Computed values

Calculations on brittle cleavage along a (0001) sheet of W solutes occupying Ru lattice sites in Ru [P6_3/mmc] (Γ_W = 3.95 nm⁻² (1 per 4 primitive 2D cells), cell charge q = 0, cleaved between atomic planes spaced by 2.13 Å) with r2SCAN (remark: this method missed its lab check) yield a change in the relaxed work of separation per W atom (its segregation energy from the crystal to the new surface, negative if it embrittles) of 0.19 eV and a relative change in the relaxed work of separation (from the pure crystal's) of 2.1 %.